compound, case, method, remark, "lg(k/s⁻¹) for the reaction starting from the adsorbed state, 250 °C"
amorphous Al2O3 surface with an OH density of 7.2 nm⁻², "reaction EtI → I* + C2H5* (EtI = iodoethane), in-plane cell area 1.11 nm², pressure of the gas 10 Pa", transition-state theory on HSE06-D3(BJ)//r2SCAN+rVV10, r2SCAN+rVV10 missed its lab check on sticking probabilities; one patch of a glass that a learned potential made; other bonds change too; the slab has a lower form; with estimated vibrations, -1.5
amorphous Si3N4 with 4.3 NH2 and 4.3 NH per nm², "reaction [C2H3O2]* + RuCpEt(CO)2 → [C2H3O2]Ru(C5H5)Et(CO)* + CO (RuCpEt(CO)2 = dicarbonyl(cyclopentadienyl)(ethyl)ruthenium) at a full inhibitor layer of acetic acid (bound by AcOH + NH2* → C2H3O2* + NH3; 4.3 per nm²), 1.16 nm² cell, gas at 10 Pa", transition-state theory on HSE06-D3(BJ)//r2SCAN+rVV10, "not checked against measurements; from a constrained structure, not a true saddle; its edge-sharing tetrahedra may be unusually reactive; one patch of a glass that a learned potential made; the slab has a lower form; with estimated vibrations", -12.1